1. orthorhombic SrCuO2: r²SCAN+D3(BJ)-ATM density of states within about 0.4 eV of the Fermi energy 0.176 states/eV per atom